Computed values

clean W(110), reaction RuCpEt(CO)2 → Ru(C5H5)Et(CO)* + CO* (RuCpEt(CO)2 = dicarbonyl(cyclopentadienyl)(ethyl)ruthenium), 1.13 nm² cell / rev-vdW-DF2//r²SCAN+rVV10 (remark: not checked against measurements) / ΔE_r for forming the adsorbed products from the non-interacting reactants -4.41 eV
gaseous MoOCl4⁻, doublet, anion of: tetrachlorooxomolybdenum / ωB97X-D3(BJ) / net Hirshfeld charge on the Mo atom 0.64 e / net Hirshfeld charge on the O atom -0.30 e / Hirshfeld (stockholder) charge of each Cl atom -0.33 e / Mo Hirshfeld spin population 0.85 / O Hirshfeld spin population -0.04 / Hirshfeld spin density on each chlorine atom 0.05
amorphous In-Ga-Zn oxide (In:Ga:Zn = 5:1:3), O vacancy (charge +1; the missing O was bonded to 4 In; nearest metals In at 1.9 Å, In at 2.1 Å, In at 2.1 Å, In at 2.5 Å and Zn at 3.2 Å) / HSE06 (remark: not checked against measurements; a learned potential made the glass; the structure isn't a minimum in HSE06; it may ionize in a larger cell) / excess energy over the mean of the next higher and next lower charge states (positive means never the ground state) 1.18 eV
silicon nitride wet-etch step in which water, aided by H3PO4, cleaves the Si-N bond of the model cluster Si(NH2)2(OH)-N(SiH3)2 in aqueous solution, 3 further explicit waters, etchant at 1 mol/L, an alternative to the lowest path found, associative path / LC-ωPBE-D3(BJ)/SMD//B3LYP-D4 (remark: this method missed its lab check; ωB97M-V's Si-N barriers are far below those from measured etch rates) / activation free energy at 25 °C (largest rise from the reactants or any earlier minimum) 85.8 kJ/mol
solution reaction HCl + Ta(O)(OH)2(NHTa(O)(OH)2) → Ta(O)(OH)2(NH2) + Ta(O)Cl(OH)2 (solvent: water), undissociated molecules at 1 mol/L in pure water, no explicit solvent / PBE0-D3(BJ)/SMD//B3LYP-D4 (remark: checked against only a few measurements) / G(products) − G(reactants) at 25 °C -63.6 kJ/mol
α-cristobalite SiO2(101) with 4.9 single silanols per nm², reaction O-Zr(C5H5)(NMe2)2* + O3 → O-Zr(NMe2)2(C5H5O3)* (oxidant's insertion; following O-H* + ZrCp(NMe2)3 → O-Zr(C5H5)(NMe2)2* + HNMe2; the grafted Zr is bonded to one O of the surface), 1.63 nm² cell / r²SCAN+rVV10 / R_C–O (product, shorter of two bonds formed) 1.46 Å / bond length d_C–O in the reaction product (longer of two new bonds) 1.47 Å
gas-phase reaction WI6 → WI5 + I / ωB97M(2)//PBE0-D3(BJ) / bond dissociation enthalpy (BDE) at 298 K 55.9 kJ/mol
ScRuP (P-62m), r2SCAN structure / r²SCAN + Boltzmann transport with a constant mean free path (remark: not checked against measurements) / transverse orbital magnetoresistance Δρ/ρ at Bλ = 100 T nm (averaged over three axes) 0.45 % / transverse orbital magnetoresistance Δρ/ρ at Bλ = 1000 T nm (averaged over three axes) 31 % / three-axis-averaged longitudinal orbital magnetoresistance at Bλ = 100 T·nm 0.32 % / three-axis-averaged longitudinal orbital magnetoresistance at Bλ = 1000 T·nm 17 %